With TPSS, we obtain for Ta₂AsPO₁₀ [C2, monoclinic] (remark: doubtful: it includes the strain energy of another functional's geometry) an energy of mixing from TaPO5 and TaAsO5 in the C2/c structure of 4.897 meV/atom.
With PBE+D3(BJ), we obtain for the (100) surface of AgCu2AuSn2 [I4mm] (8.2 Å film) a work function of 4.39 eV.
With PBEsol, we obtain for Pb2SeS [P4/mmm] a volume of 27.2 Å³ per atom.
Calculations on germanium substituting for silicon (GeSi) (next to 2 Mo, 6 Si and 4 Ti) in TiMoSi₂ [Pmm2, orthorhombic] (1 in 16) with PBEsol (remark: doubtful: it includes the strain energy of another functional's geometry) yield a substitution energy of 0.37 eV.